[HSE06 hybrid DFT] cubic diamond (carbon), vanadium on a lattice site (remark: this method missed its lab check): maximum stable charge state = 1 e, lowest stable net charge = -1 e
[DD-RSH-CAM] zinc-blende boron phosphide, tantalum interstitial defect (Ta_i) (remark: a lower state may be missing; a charge may not be stable; this method missed its lab check): maximum stable charge state = 2 e
[DD-RSH-CAM] ZnTe (F-43m), Co on Zn's site (remark: a charge may not be stable; this method missed its lab check): maximum stable charge state = 0.00 e, lowest stable net charge = -1 e
[DD-RSH-CAM] ZrO2 (Pca21), interstitial Ar (remark: the carriers may be the host's own; a lower state may be missing; a charge may not be stable; a further charge may be stable; this method missed its lab check): maximum stable charge state = 4 e
[DD-RSH-CAM] molybdenite (molybdenum disulfide) (No. 194), boron interstitial defect (B_i) (remark: a lower state may be missing; a charge may not be stable; a further charge may be stable; this method missed its lab check): maximum stable charge state = 3 e
[HSE06 hybrid DFT] cristobalite-like germanium diselenide (No. 122), aluminum substitutional on germanium (Al_Ge) (remark: a lower state may be missing; a further charge may be stable; not checked against measurements): maximum stable charge state = 1 e, lowest stable net charge = -1 e
[HSE06 hybrid DFT] GeSi3 (No. 115), gallium substitutional on silicon (Ga_Si), ordered alloy, 2g site coordinated by 2 Si and 2 Ge, mean distance 2.38 Å (remark: this method missed its lab check): maximum stable charge state = 0.00 e, lowest stable net charge = -1 e
[r2SCAN+rVV10 with HSE06 band edges] α-GeTe (R3m), K on Ge's site (remark: this method missed its lab check): maximum stable charge state = 0.00 e, lowest stable net charge = -1 e